DFT results

crystal, system, functional, energy relative to the unstrained cell [meV/atom], "mean in-plane stress, positive in tension [GPa]"
GdFeO3-type lanthanum vanadite, ε_biax = +0.5% in the (001) plane, SevenNet-0 (machine-learned potential), 0.275, 0.725